Simulation summary

crystal, space group, theory, mean atomic volume [Å³ per atom]
As2 In1 Sn2, R3̄m, vdW-DF3-opt2, 25.8